{"compound": "(010)-oriented TaNbP2 surface", "space_group": "Pc", "system": "18.7 Å thick", "method": "PBEsol", "workfunction [eV]": 3.97}
{"compound": "(100)-oriented CaTa2O6 surface", "space_group": "P42/mnm", "system": "9.8 Å thick", "method": "PBE", "⟨dNN⟩ [Å]": 1.967, "slab thickness between the outermost nuclei [Å]": 9.742, "separation of the closest pair of atoms [Å]": 1.814}
{"compound": "Cu2TlSe2", "space_group": "I4/mmm", "method": "PBEsol", "D(E) averaged from about 0.4 eV below to about 0.4 eV above EF [states/eV per atom]": 0.455}
{"compound": "rock-salt HfN", "space_group": "Fm-3m", "method": "r2SCAN", "D(E) averaged from about 0.4 eV below to about 0.4 eV above EF [states/eV per atom]": 0.297, "ω_max(Γ) of the simulation cell [cm-1]": 505.8}
{"compound": "rock-salt SnTe", "system": "neutral Sn vacancy, in the tin-rich limit, using a cell of 32 atoms", "method": "MACE-MPA-0 (machine-learned potential)", "defect formation enthalpy ΔHf [eV]": 0.64}
{"compound": "AlP", "space_group": "Imm2", "system": "neutral antisite P on the Al sublattice, +0.8% biaxial strain in the (110) plane, 32-atom supercell", "method": "PBE", "average nearest-neighbor outward relaxation at the defect site [Å]": 0.045, "maximum atomic displacement in the host lattice [Å]": 0.075}
{"compound": "SnSiO4", "space_group": "Cmmm", "method": "AM05", "calculated largest energy gap near the Fermi level [eV]": 2.132, "calculated E_gap (HOMO-LUMO) [eV]": 2.132}
{"compound": "(110)-oriented B3 MgO surface", "system": "8.0 Å thick", "method": "PBE", "calculated Eg^dir [eV]": 3.164, "lab value": "bulk MgO (cubic, Fm-3m): band gap = 7.5 eV"}
{"compound": "Sc3Sb3SeS2Te6", "system": "sheet", "method": "RPBE", "remark": "doubtful", "electron affinity [eV]": 3.19}
{"compound": "Hf2TiC3", "space_group": "P-3m1", "system": "neutral interstitial N atom, supercell of 24 atoms", "method": "PBEsol", "D(E) averaged from about 0.4 eV below to about 0.4 eV above EF [states/eV per atom]": 0.203}
{"compound": "Sc4AlGaN6", "space_group": "Cm", "method": "PBE", "remark": "doubtful: it includes the strain energy of another functional's geometry", "enthalpy of formation [eV atom⁻¹]": -1.43}
{"compound": "CsGaTeS", "space_group": "Cc", "method": "PET-OMat-S+D3(BJ) (machine-learned potential)", "bulk modulus [GPa]": 13}